DFT results

nickel pyrophosphate (Ni2P2O7) (P-31m) by r2SCAN+U → shear modulus 62 GPa, Young's modulus 162 GPa
yttrium copper sulfide (YCuS2) (I-42d) by r2SCAN → shear modulus 8 GPa, Young's modulus 24 GPa
Mn2Fe2OsF15 (C2/c) by r2SCAN+U → shear modulus 22 GPa, Young's modulus 50 GPa
C2 O4 Ti9 (P-3c1) by r2SCAN → shear modulus 124 GPa, Young's modulus 312 GPa
iron cobalt germanide (Fe3Co4Ge) (P4/mmm) by r2SCAN → shear modulus 111 GPa, Young's modulus 281 GPa
HoVO3 (Pnma) by r2SCAN+U → shear modulus 96 GPa, Young's modulus 248 GPa
intermetallic Fe4NiRh (P4/mmm) by r2SCAN → shear modulus 49 GPa, Young's modulus 136 GPa
magnesium nickel arsenide (MgNiAs) (Pnma) by r2SCAN → shear modulus 35 GPa, Young's modulus 95 GPa
lutetium manganese cobalt silicide (LuMnCoSi2) (P4/nmm) by PBEsol → shear modulus 90 GPa, Young's modulus 227 GPa
iron nickel boride (FeNiB) (Fmmm) by r2SCAN → shear modulus 130 GPa, Young's modulus 334 GPa
spinel cadmium chromite by r2SCAN+U → shear modulus 60 GPa, Young's modulus 161 GPa
cesium strontium iodide (CsSrI3) (Pnma) by r2SCAN → shear modulus 6 GPa, Young's modulus 15 GPa
Sc3Ni5Cu7Cd3 (P3m1) by r2SCAN+rVV10 → shear modulus 67 GPa, Young's modulus 173 GPa
KAlSiSe4 (I222) by r2SCAN+rVV10 → shear modulus 13 GPa, Young's modulus 33 GPa
ZnSO3·5H2O (P1) by r2SCAN+rVV10 → shear modulus 18 GPa, Young's modulus 47 GPa
Ca1 Cu1 F6 O1 V1 (Ima2) by r2SCAN → shear modulus 22 GPa, Young's modulus 59 GPa